Simulation summary

When an O atom (in CHO2; bonded to C, and to Al of the surface) of reacted HCOOH (split into CHO2 (on Al) and H (on O)) on bare α-Al2O3(0001) (coverage 0.73 per nm²) is calculated with r²SCAN on r²SCAN+rVV10 geometries (remark: other products may be lower), the Bader charge of O (ground state) is -1.35 e, the Bader charge of O (with the core hole, counting its charge) is -0.75 e and the adsorbate's gain of Bader electrons with the core hole (which overstates the charge transfer) is 0.12.